V₂Si₄O₁₁ (P1̄, #2); r2SCAN+U; Bader partial charge averaged over V sites 1.99 e; Bader partial charge averaged over Si sites 3.34 e; Bader partial charge averaged over O sites -1.58 e
Nd₂Ru₂O₇ (Fd3̄m, #227); r²SCAN; Bader partial charge averaged over Nd sites 2.23 e; Bader partial charge averaged over Ru sites 1.89 e; Bader partial charge averaged over O sites -1.17 e
Mo₃Fe₈Ru (P3m1, #156); r²SCAN; Bader partial charge averaged over Mo sites 0.40 e; Bader partial charge averaged over Fe sites -0.09 e; Bader partial charge averaged over Ru sites -0.52 e
Cu₅Ge₂ (Cmcm, #63); r²SCAN; Bader partial charge averaged over Cu sites 0.02 e; Bader partial charge averaged over Ge sites -0.04 e
Au₂Bi₃ (P2₁/m, #11); r2SCAN+rVV10; Bader partial charge averaged over Au sites -0.64 e; Bader partial charge averaged over Bi sites 0.43 e
VFe2Pd5 (Pbam); r²SCAN; Bader partial charge averaged over V sites 1.13 e; Bader partial charge averaged over Fe sites 0.62 e; Bader partial charge averaged over Pd sites -0.47 e
Sr₃Bi₂V₃O₁₄ (P1̄, #2); r²SCAN; Bader partial charge averaged over Sr sites 1.68 e; Bader partial charge averaged over Bi sites 2.08 e; Bader partial charge averaged over V sites 2.24 e; Bader partial charge averaged over O sites -1.14 e
C₁₀H₉NO₃ (P1̄, #2); r2SCAN+rVV10; Bader partial charge averaged over C sites 0.38 e; Bader partial charge averaged over H sites 0.13 e; Bader partial charge averaged over O sites -1.21 e; Bader partial charge averaged over N sites -1.29 e
MgFeTiO₄ (P4₁, #76); r2SCAN+U; Bader partial charge averaged over Mg sites 1.76 e; Bader partial charge averaged over Fe sites 1.48 e; Bader partial charge averaged over Ti sites 2.28 e; Bader partial charge averaged over O sites -1.38 e
C₂Br₂F₄ (P2₁/c, #14); r2SCAN+rVV10; Bader partial charge averaged over C sites 1.34 e; Bader partial charge averaged over Br sites 0.00 e; Bader partial charge averaged over F sites -0.67 e
AgPtTe₄ (P2/m, #10); r2SCAN+rVV10; Bader partial charge averaged over Ag sites 0.11 e; Bader partial charge averaged over Pt sites -0.45 e; Bader partial charge averaged over Te sites 0.08 e
ordered LaCu₂Ga₁.₅Al₀.₅ (P4̄m2, #115); r²SCAN; Bader partial charge averaged over La sites 1.53 e; Bader partial charge averaged over Cu sites -0.78 e; Bader partial charge averaged over Ga sites -0.30 e; Bader partial charge averaged over Al sites 1.00 e